Calculated properties

NbMoWSSe₅ (space group Cm, #8) by r²SCAN+D3(BJ) → computed Eg 0.00 eV
Nb₄Ru₅Zn (space group P4/mmm, #123) by r2SCAN → computed Eg 0.00 eV
Ca₂Ni₂Zn (space group Immm, #71), (100) surface, thickness t = 6.1 Å by rev-vdW-DF2 → computed Eg 0.00 eV
Ca₂HgBr₆ (space group C2/m, #12), sheet, 4 monolayers by r²SCAN+D3(BJ)-ATM → computed Eg 2.48 eV
SrPtO3 (space group Cmcm), (110) surface, 9.2 Å film by HSE06 → computed Eg 1.64 eV
CoPdP (space group P4/nmm), (100) surface, 3.6 Å film by HSE06 → computed Eg 0.00 eV
Ca₃Ag₃As₂P (space group P6̄2m, #189) by LDA → computed Eg 0.00 eV
Mg₃TaPd₄ (space group P4/mmm, #123), (110) surface, thickness t = 10.3 Å by PBEsol → computed Eg 0.00 eV
PtSbTe (space group P213) by HSE06 → computed Eg 0.00 eV
Ru3RhPt2 (space group P3m1), (11-20) surface, 8.1 Å film by r²SCAN+D3(BJ) → computed Eg 0.00 eV
BaYPt2P2 (space group P-3m1), (11-20) surface, 8.2 Å film by HSE06 → computed Eg 0.00 eV
Hg₃Zn₂Te₅ (space group C2, #5) by vdW-DF3-opt2 → computed Eg 0.00 eV
Cd2SSe (space group I41/amd), (110) surface, 7.8 Å film by HISS → computed Eg 1.34 eV
Cd₂Zn₃S₃Se₂ (space group Imm2, #44), (100) surface, thickness t = 7.9 Å by HSE06 → computed Eg 2.77 eV
AgZn2GaO4 (space group I-42m), (100) surface, 12.0 Å film by HISS → computed Eg 2.58 eV
Sc₂Se₂Te (space group Immm, #71) by HSEsol → computed Eg 1.41 eV
Ca₂Pt₂Cd, (010) film, thickness of about 9 Å, with substitution of the outermost Pt by Ni by HSE06 → computed Eg 0.00 eV
LaH2Cl (space group R-3m), sheet, 3 layers by HISS → computed Eg 3.61 eV
CaRuNiGa₂ (space group I4̄m2, #119), (100) surface, thickness t = 6.2 Å by HSE06 → computed Eg 0.00 eV
HfTiSi (space group P4/nmm, #129), (101) surface, thickness t = 9.9 Å by HSE06 → computed Eg 0.00 eV
Y3Sc7, (100) film, about 8 Å thick ({110} on the underlying cubic axes), with Ti for the outermost Sc by HSE06 → computed Eg 0.00 eV
BaSrIrBiO₆ (space group P1, #1) by GAM → computed Eg 0.00 eV
CaScBi₂ (space group R3̄m, #166) by N12 → computed Eg 0.00 eV
Rb2PbGe2Se4 (space group C2/m) by rMS-RPBEl → computed Eg 0.88 eV
Au2Al (space group Pnma), (001) surface, 17.7 Å film by MS-B86bl → computed Eg 0.00 eV [experiment: bulk Au2Al (phase not stated): band gap = 0 eV (metallic, no gap)]
Sc₃CAs (space group Cmcm, #63), (100) surface, thickness t = 7.1 Å by r2SCAN → computed Eg 0.00 eV
Hf₂Zr₇ (space group P6̄2m, #189) by WC → computed Eg 0.00 eV
InGaSb2 (space group Pmn21), (110) surface, 8.7 Å film by HSE06 → computed Eg 0.97 eV [experiment: bulk Ga0.5In0.5Sb (alloy, F-43m): band gap = 0.34 eV]
Hf₂Zr₃N₄ (space group P3̄m1, #164) by HISS → computed Eg 0.00 eV
FeCo₄Ni₂ (space group R3m, #160), (112̄0) surface, thickness t = 3.7 Å by PBEsol → computed Eg 0.00 eV
D022 NbAl3 (space group I4/mmm), (100) surface, 7.6 Å film by TM → computed Eg 0.00 eV [experiment: bulk NbAl3 (tI8 (Al3Ti type), I4/mmm): band gap = 0 eV (a metal, no gap)]
SnAt₂ (space group P6₃mc, #186), sheet, 2 monolayers by N12-SX → computed Eg 1.96 eV